First-principles data

## Gd-substituted Pbca ZrO2 (antipolar orthorhombic), Gd/(all cations) = 6.25%, compensating O vacancy site fraction = 1.56%, stress-free, one quasi-random Zr30Gd2O63 cell
r2SCAN+rVV10 results
V/N_cation: 34.10 Å^3

## In-doped zinc-blende Al0.75Sc0.25N (8.33% of cations replaced), stress-free, one quasi-random Al32Sc12In4N48 cell
r2SCAN+rVV10 results
V/N_cation: 23.37 Å^3

## w-AlN:Y with Y at 33.3% of cation sites, (0001) film at +1% biaxial strain, one quasi-random Al32Y16N48 cell
r2SCAN+rVV10 results
V/N_cation: 25.28 Å^3
c/a: 1.513
internal parameter u averaged over the cell: 0.3981
in-plane film stress, averaged over the two in-plane directions (tensile > 0): 2.5 GPa

## w-AlN:In with In at 8.33% of cation sites, (0001) film at -1% biaxial strain, one quasi-random Al44In4N48 cell, lowest unconstrained path found for polarization reversal in 48 formula units
r2SCAN+rVV10 results
V_TS per cation: 21.58 Å^3
c/a (TS): 1.662
calculated band-gap energy (at the transition state): 3.57 eV

## polar o-HfO2 with 6.25% of the cations replaced by Ce, (001) film at +2% biaxial strain, one quasi-random Hf30Ce2O64 cell, uniform polarization reversal with the polar and spacer layers swapping roles
r2SCAN+rVV10 results
V_TS per cation: 34.77 Å^3
calculated band-gap energy (at the transition state): 2.36 eV

## tetragonal (P42/nmc) HfO2 with Mg on 6.25% of the cation sites and compensating vacancies on 3.12% of the O sites, clamped to the polar phase's (111) plane at +2% biaxial strain, in its own lowest orientation, one quasi-random Hf30Mg2O62 cell
r2SCAN+rVV10 results
remark: the tetragonal cell is distorted, and is tetragonal only on average
V/N_cation: 33.26 Å^3
in-plane film stress, averaged over the two in-plane directions (tensile > 0): 4.0 GPa

## tetragonal P42/nmc Hf0.5Zr0.5O2 with Gd substituting 6.25% of the cation sites and charge-compensating vacancies on 1.56% of the O sites, clamped to the polar phase's (001) plane at +1% biaxial strain, in its own lowest orientation, one quasi-random Hf15Zr15Gd2O63 cell
r2SCAN+rVV10 results
remark: the tetragonal cell is distorted, and is tetragonal only on average
V/N_cation: 34.49 Å^3
in-plane film stress, averaged over the two in-plane directions (tensile > 0): 3.9 GPa

## w-GaN:Sc with Sc at 8.33% of cation sites, (0001) film at +1% biaxial strain, one quasi-random Ga44Sc4N48 cell, lowest unconstrained path found for polarization reversal in 48 formula units
r2SCAN+rVV10 results
V_TS per cation: 23.79 Å^3
c/a (TS): 1.619
calculated band-gap energy (at the transition state): 2.24 eV

## polar Pca2₁ HfO2 containing Ca on 6.25% of cation sites together with compensating O-site vacancies on 3.12% of O sites, (111) film at +2% biaxial strain, one quasi-random Hf30Ca2O62 cell
r2SCAN+rVV10 results
V/N_cation: 34.17 Å^3
average polar anion displacement relative to the fluorite structure: 0.244 angstrom
in-plane film stress, averaged over the two in-plane directions (tensile > 0): 6.2 GPa

## ZB GaN containing zirconium dopants on 6.25% of cation sites and compensating cation vacancies at a site fraction of 2.08%, stress-free, one quasi-random Ga44Zr3N48 cell
r2SCAN+rVV10 results
V/N_cation: 23.11 Å^3

## rock-salt Al0.75Sc0.25N doped with 4.17 at.% La (cation basis), stress-free, one quasi-random Al34Sc12La2N48 cell
r2SCAN+rVV10 results
V/N_cation: 19.17 Å^3

## tetragonal P42/nmc HfO2 with La substituting 6.25% of the cation sites and charge-compensating vacancies on 1.56% of the O sites, clamped to the polar phase's (111) plane at -2% biaxial strain, in its own lowest orientation, one quasi-random Hf30La2O63 cell
r2SCAN+rVV10 results
remark: the tetragonal cell is distorted, and is tetragonal only on average
V/N_cation: 33.31 Å^3
in-plane film stress, averaged over the two in-plane directions (tensile > 0): -3.7 GPa

## cubic zinc-blende AlN with 8.33% of the cations substituted by Mg and 8.33% by Hf, stress-free, one quasi-random Al40Mg4Hf4N48 cell
r2SCAN+rVV10 results
V/N_cation: 21.86 Å^3

## antipolar orthorhombic (Pbca) ZrO2, clamped to the polar phase's (111) plane at +3% biaxial strain, in its own lowest orientation
r2SCAN+rVV10 results
V/N_cation: 34.90 Å^3
in-plane film stress, averaged over the two in-plane directions (tensile > 0): 10.9 GPa

## (Mg, Si) co-doped layered hexagonal AlN with 8.33% Mg and 8.33% Si on the cation sites, layers held flat, stress-free, one quasi-random Al40Mg4Si4N48 cell
r2SCAN+rVV10 results
V/N_cation: 19.46 Å^3
c/a: 1.253

## wurtzite AlN with Sc on 27.1% of the cation sites, (0001) film at +1% biaxial strain, one quasi-random Al35Sc13N48 cell, lowest unconstrained path found for polarization reversal in 48 formula units
r2SCAN+rVV10 results
V_TS per cation: 22.83 Å^3
c/a (TS): 1.521
calculated band-gap energy (at the transition state): 3.16 eV

## wurtzite AlN with Lu on 8.33% of the cation sites, (0001) film at -1% biaxial strain, one quasi-random Al44Lu4N48 cell, uniform polarization reversal through the layered hexagonal structure
r2SCAN+rVV10 results
V_TS per cation: 19.18 Å^3
c/a (TS): 1.452
calculated band-gap energy (at the transition state): 3.31 eV

## HfO2 in the antipolar orthorhombic Pbca structure with a non-compensated O vacancy content of 4.69% (per O site), stress-free, Hf32O61 cell
r2SCAN+rVV10 results
V/N_cation: 32.66 Å^3

## wurtzite AlN with Ga on 4.17% of the cation sites and Lu on 4.17% of the cation sites, stress-free, one quasi-random Al44Ga2Lu2N48 cell
r2SCAN+rVV10 results
V/N_cation: 21.26 Å^3
c/a: 1.598
internal parameter u averaged over the cell: 0.3823

## wurtzite AlN with In on 33.3% of the cation sites, (0001) film at 0% biaxial strain, one quasi-random Al32In16N48 cell
r2SCAN+rVV10 results
V/N_cation: 23.78 Å^3
c/a: 1.612
internal parameter u averaged over the cell: 0.3798
in-plane film stress, averaged over the two in-plane directions (tensile > 0): 0.0 GPa

## polar orthorhombic (Pca21) Hf0.75Zr0.25O2 with Sr on 3.12% of the cation sites and compensating vacancies on 1.56% of the O sites, stress-free, one quasi-random Hf23Zr8SrO63 cell
r2SCAN+rVV10 results
V/N_cation: 33.56 Å^3
average polar anion displacement relative to the fluorite structure: 0.283 angstrom

## Mg-substituted Pbca HfO2 (antipolar orthorhombic), Mg/(all cations) = 3.12%, compensating O vacancy site fraction = 1.56%, clamped to the polar phase's (111) plane at -2% biaxial strain, in its own lowest orientation, one quasi-random Hf31MgO63 cell
r2SCAN+rVV10 results
V/N_cation: 32.26 Å^3
in-plane film stress, averaged over the two in-plane directions (tensile > 0): -7.3 GPa

## polar orthorhombic (Pca21) HfO2 with Al on 6.25% of the cation sites and compensating vacancies on 1.56% of the O sites, clamped to the polar phase's (111) plane at -2% biaxial strain, in its own lowest orientation, one quasi-random Hf30Al2O63 cell
r2SCAN+rVV10 results
remark: the best-oriented polar phase is strongly distorted
V/N_cation: 32.57 Å^3
in-plane film stress, averaged over the two in-plane directions (tensile > 0): -4.7 GPa

## La,Al-codoped polar orthorhombic (Pca2_1) HfO2 with La on 3.12% and Al on 3.12% of the cation sites and compensating vacancies on 1.56% of the O sites, stress-free, one quasi-random Hf30LaAlO63 cell
r2SCAN+rVV10 results
V/N_cation: 33.14 Å^3
average polar anion displacement relative to the fluorite structure: 0.277 angstrom